First-principles data

| Compound | System | Method | Remark | Polarization induced by 1 MV/cm (normal to the film, in the softer sense) [μC/cm²] | Energy density stored at 1 MV/cm (normal to the film, in the softer sense) [J/cm³] |
|---|---|---|---|---|---|
| perovskite SrTiO3 with 1 La for Sr and 1 Al for Ti in 4 formula units | lowest arrangement found, (001) film at +1% biaxial strain, space group P1, pseudocubic axes a ≤ b, single domain at 0 K and fixed strain | r2SCAN+rVV10 with PBEsol's Born charges and ε∞ | this method missed its lab check; for one orientation of the dopants; the cell is polar, so this may be a frozen ferroelectric's response; r2SCAN+rVV10 missed a lab check of how strain shifts anatase's soft mode; omits the quantum motion that keeps real SrTiO3 non-polar | 4.95 | 2.46 |
| perovskite SrTiO3 with 1 Hf for Ti in 4 formula units | (001) film at +2% biaxial strain, space group P1, pseudocubic axes a ≤ b, single domain at 0 K and fixed strain | r2SCAN+rVV10 with PBEsol's Born charges and ε∞ | this method missed its lab check; for one orientation of the dopants; seems to include a switch that may be irreversible; the cell is polar, so this may be a frozen ferroelectric's response; r2SCAN+rVV10 missed a lab check of how strain shifts anatase's soft mode; omits the quantum motion that keeps real SrTiO3 non-polar | 20.00 | 2.51 |
| rutile TiO2 supercell (8 formula units) containing 1 oxygen vacancy and 2 Ga substituting for Ti | lowest arrangement found, (101) film clamped to the lattice of RuO2, space group P1, the ideal rutile cell's axes, single domain at 0 K and fixed strain | r2SCAN+rVV10 with PBEsol's Born charges and ε∞ | this method missed its lab check; for one orientation of the dopants; r2SCAN+rVV10 missed a lab check of how strain shifts anatase's soft mode; undoped rutile TiO2 comes out much too soft | 6.86 | 3.47 |
| rutile TiO2 supercell (8 formula units) containing 1 oxygen vacancy and 1 Mg substituting for Ti | lowest arrangement found, (110) film at -2% biaxial strain, space group Cm, the ideal rutile cell's axes a ≤ b, single domain at 0 K and fixed strain | GGA-PBEsol | the same calculation in r2SCAN+rVV10 missed its lab check; for one orientation of the dopants; the cell is polar, so this may be a frozen ferroelectric's response; r2SCAN+rVV10 missed a lab check of how strain shifts anatase's soft mode; undoped rutile TiO2 comes out much too soft | 6.63 | 3.32 |
| rutile TiO2 | (111) film strained 50% of the way to the lattice of SnO2, space group Cc, the ideal rutile cell's axes a ≤ b, single domain at 0 K and fixed strain | r2SCAN+rVV10 with PBEsol's Born charges and ε∞ | this method missed its lab check; the cell is polar, so this may be a frozen ferroelectric's response; r2SCAN+rVV10 missed a lab check of how strain shifts anatase's soft mode; undoped rutile TiO2 comes out much too soft | 25.29 | 11.69 |
| perovskite-phase SrTiO3 | (110) film clamped to the lattice of LaNiO3, space group Imm2, pseudocubic axes a ≤ b, single domain at 0 K and fixed strain | r2SCAN+rVV10 with PBEsol's Born charges and ε∞ | this method missed its lab check; functionals disagree on whether it's polar; seems to include a switch that may be irreversible; the cell is polar, so this may be a frozen ferroelectric's response; r2SCAN+rVV10 missed a lab check of how strain shifts anatase's soft mode; omits the quantum motion that keeps real SrTiO3 non-polar | 26.95 | 5.75 |
| rutile TiO2 with 2 La for Ti and 1 O vacancy in 8 formula units | lowest arrangement found, (101) film clamped to the lattice of MoO2, space group P1, the ideal rutile cell's axes, single domain at 0 K and fixed strain | GGA-PBEsol | the same calculation in r2SCAN+rVV10 missed its lab check; the rutile cell is probably only metastable; the rutile cell is partly reconstructed; for one orientation of the dopants; r2SCAN+rVV10 missed a lab check of how strain shifts anatase's soft mode; undoped rutile TiO2 comes out much too soft | 2.77 | 1.38 |
| Ge-doped rutile TiO2 (1 Ge replacing Ti in 8 formula units) | (101) film clamped to the lattice of SnO2, space group P1, the ideal rutile cell's axes, single domain at 0 K and fixed strain | DFT-LDA | the same calculation in r2SCAN+rVV10 missed its lab check; the cell is polar, so this may be a frozen ferroelectric's response; r2SCAN+rVV10 missed a lab check of how strain shifts anatase's soft mode; undoped rutile TiO2 comes out much too soft | 6.35 | 3.20 |
| perovskite SrTiO3 with 1 Hf for Ti in 4 formula units | (111) film clamped to the lattice of SrRuO3, space group P1, pseudocubic axes a ≤ b ≤ c, single domain at 0 K and fixed strain | DFT-LDA | the same calculation in r2SCAN+rVV10 missed its lab check; for one orientation of the dopants; seems to include a switch that may be irreversible; the cell is polar, so this may be a frozen ferroelectric's response; r2SCAN+rVV10 missed a lab check of how strain shifts anatase's soft mode; omits the quantum motion that keeps real SrTiO3 non-polar | 19.55 | 4.54 |
| perovskite-phase KNbO3 | (001) film at -2% biaxial strain, space group P4mm, pseudocubic axes a ≤ b, single domain at 0 K and fixed strain | DFT-LDA | the same calculation in r2SCAN+rVV10 missed its lab check; the cell is polar, so this may be a frozen ferroelectric's response; r2SCAN+rVV10 missed a lab check of how strain shifts anatase's soft mode | 1.60 | 0.81 |
| Si-doped rutile TiO2 (1 Si replacing Ti in 8 formula units) | (110) film clamped to the lattice of SnO2, space group P1, the ideal rutile cell's axes a ≤ b, single domain at 0 K and fixed strain | DFT-LDA | the same calculation in r2SCAN+rVV10 missed its lab check; for one orientation of the dopants; the cell is polar, so this may be a frozen ferroelectric's response; r2SCAN+rVV10 missed a lab check of how strain shifts anatase's soft mode; undoped rutile TiO2 comes out much too soft | 3.01 | 1.50 |
| perovskite SrTiO3 with 1 Zr for Ti in 4 formula units | (001) film at +1% biaxial strain, space group P1, pseudocubic axes a ≤ b, single domain at 0 K and fixed strain | GGA-PBEsol | the same calculation in r2SCAN+rVV10 missed its lab check; for one orientation of the dopants; the cell is polar, so this may be a frozen ferroelectric's response; r2SCAN+rVV10 missed a lab check of how strain shifts anatase's soft mode; omits the quantum motion that keeps real SrTiO3 non-polar | 5.78 | 3.21 |
| rutile TiO2 codoped with 1 Al_Ti and 1 Ta_Ti per 8 f.u. | lowest arrangement found, (110) film clamped to the lattice of IrO2, space group Cm, the ideal rutile cell's axes a ≤ b, single domain at 0 K and fixed strain | r2SCAN+rVV10 with PBEsol's Born charges and ε∞ | this method missed its lab check; for one orientation of the dopants; seems to include a switch that may be irreversible; the cell is polar, so this may be a frozen ferroelectric's response; r2SCAN+rVV10 missed a lab check of how strain shifts anatase's soft mode; undoped rutile TiO2 comes out much too soft | 25.22 | 6.06 |
| perovskite SrTiO3 with 3 Ba for Sr in 4 formula units | lowest arrangement found, (001) film clamped to the lattice of SrRuO3, space group P4mm, pseudocubic axes a ≤ b, single domain at 0 K and fixed strain | DFT-LDA | the same calculation in r2SCAN+rVV10 missed its lab check; for one orientation of the dopants; the cell is polar, so this may be a frozen ferroelectric's response; r2SCAN+rVV10 missed a lab check of how strain shifts anatase's soft mode; omits the quantum motion that keeps real SrTiO3 non-polar | 3.46 | 1.76 |
| rutile TiO2 with 1 Al_Ti and 1 H_i per 8-f.u. cell | lowest arrangement found, (001) film at -2% biaxial strain, space group P1, the ideal rutile cell's axes a ≤ b, single domain at 0 K and fixed strain | r2SCAN+rVV10 with PBEsol's Born charges and ε∞ | this method missed its lab check; r2SCAN+rVV10 missed a lab check of how strain shifts anatase's soft mode; undoped rutile TiO2 comes out much too soft | 8.95 | 4.39 |
| rock-salt MgO supercell with 4 of its 16 Mg atoms replaced by Be | one quasi-random cell, (111) film at -2% biaxial strain, space group P1, pseudocubic axes a ≤ b ≤ c, single domain at 0 K and fixed strain | r2SCAN+rVV10 with PBEsol's Born charges and ε∞ | not checked against measurements; for one orientation of the dopants; r2SCAN+rVV10 missed a lab check of how strain shifts anatase's soft mode; r2SCAN+rVV10 misses the rise in permittivity seen in real (Be,Mg)O films | 0.79 | 0.40 |
| perovskite-phase BaTiO3 | (111) film at 0% biaxial strain, space group R3m, pseudocubic axes a ≤ b ≤ c, single domain at 0 K and fixed strain | DFT-LDA | the same calculation in r2SCAN+rVV10 missed its lab check; functionals give different space groups; seems to include a switch that may be irreversible; the cell is polar, so this may be a frozen ferroelectric's response; r2SCAN+rVV10 missed a lab check of how strain shifts anatase's soft mode | 24.11 | 2.73 |
| perovskite SrTiO3:Ba (1 Ba_Sr per 4 f.u.) | (001) film at -3% biaxial strain, space group Cmm2, pseudocubic axes a ≤ b, single domain at 0 K and fixed strain | DFT-LDA | the same calculation in r2SCAN+rVV10 missed its lab check; for one orientation of the dopants; the cell is polar, so this may be a frozen ferroelectric's response; r2SCAN+rVV10 missed a lab check of how strain shifts anatase's soft mode; omits the quantum motion that keeps real SrTiO3 non-polar | 3.55 | 1.82 |
| Sn-doped rutile TiO2 (1 Sn replacing Ti in 8 formula units) | (001) film at +2% biaxial strain, space group P1, the ideal rutile cell's axes a ≤ b, single domain at 0 K and fixed strain | r2SCAN+rVV10 with PBEsol's Born charges and ε∞ | this method missed its lab check; functionals disagree on whether it's polar; the cell is polar, so this may be a frozen ferroelectric's response; r2SCAN+rVV10 missed a lab check of how strain shifts anatase's soft mode; undoped rutile TiO2 comes out much too soft | 15.27 | 6.30 |
| rutile TiO2 supercell (8 formula units) containing 1 oxygen vacancy and 2 Al substituting for Ti | lowest arrangement found, (101) film clamped to the lattice of RuO2, space group P1, the ideal rutile cell's axes, single domain at 0 K and fixed strain | r2SCAN+rVV10 with PBEsol's Born charges and ε∞ | this method missed its lab check; r2SCAN+rVV10 missed a lab check of how strain shifts anatase's soft mode; undoped rutile TiO2 comes out much too soft | 5.21 | 2.59 |
| perovskite SrTiO3:Ca (4 Ca_Sr per 8 f.u.) | one quasi-random cell, (111) film at 0% biaxial strain, space group P1, pseudocubic axes a ≤ b ≤ c, single domain at 0 K and fixed strain | r2SCAN+rVV10 with PBEsol's Born charges and ε∞ | this method missed its lab check; the perovskite cell's tilts and polarity may come from its cation order; the cell is polar, so this may be a frozen ferroelectric's response; r2SCAN+rVV10 missed a lab check of how strain shifts anatase's soft mode; omits the quantum motion that keeps real SrTiO3 non-polar | 15.21 | 6.54 |
| rutile TiO2 supercell (8 formula units) containing 1 oxygen vacancy and 2 Al substituting for Ti | lowest arrangement found, (100) film at 0% biaxial strain, space group Cm, the ideal rutile cell's axes, single domain at 0 K and fixed strain | r2SCAN+rVV10 with PBEsol's Born charges and ε∞ | this method missed its lab check; r2SCAN+rVV10 missed a lab check of how strain shifts anatase's soft mode; undoped rutile TiO2 comes out much too soft | 2.59 | 1.31 |
| rutile TiO2 supercell (8 formula units) containing 1 oxygen vacancy and 2 Sc substituting for Ti | lowest arrangement found, (110) film at +2% biaxial strain, space group Imm2, the ideal rutile cell's axes a ≤ b, single domain at 0 K and fixed strain | r2SCAN+rVV10 with PBEsol's Born charges and ε∞ | this method missed its lab check; functionals disagree on whether it's polar; for one orientation of the dopants; r2SCAN+rVV10 missed a lab check of how strain shifts anatase's soft mode; undoped rutile TiO2 comes out much too soft | 2.02 | 1.01 |
| rutile TiO2 supercell (16 formula units) containing 1 oxygen vacancy and 2 Al substituting for Ti | lowest arrangement found, (101) film strained 50% of the way to the lattice of MoO2, space group P1, the ideal rutile cell's axes, single domain at 0 K and fixed strain | r2SCAN+rVV10 with PBEsol's Born charges and ε∞ | this method missed its lab check; the rutile cell can't hold a distortion that may lower it; for one orientation of the dopants; seems to include a switch that may be irreversible; the cell is polar, so this may be a frozen ferroelectric's response; r2SCAN+rVV10 missed a lab check of how strain shifts anatase's soft mode; undoped rutile TiO2 comes out much too soft | 26.69 | 6.33 |